{"compound": "(10-10) hexagonal AlIn2As3 surface", "space_group": "P6_3mc, hexagonal", "system": "film thickness 10.9 Å", "method": "DFT-r2SCAN", "VBM depth below vacuum [eV]": 5.1}